Calculated properties

We ran RPBE on rescaled r2SCAN geometries on cleavage through a sheet of Ga on Si sites in the (111) plane of CoSi2 in Fm-3m (fluorite-type structure, 2.05 Ga per nm² or 1 per 4 primitive cells of the plane, neutral cell, cut between atomic planes 1.53 Å apart, with Si outermost on both sides) (remark: not checked against measurements) and found that its relaxed ΔW_sep per Ga atom (bulk-to-surface E_seg, negative if embrittling) is -0.42 eV, its relaxed (W_sep − W_sep,pure)/W_sep,pure is -5.1 % and its relaxed work of separation W_sep (both surfaces combined) is 2.49 J/m2.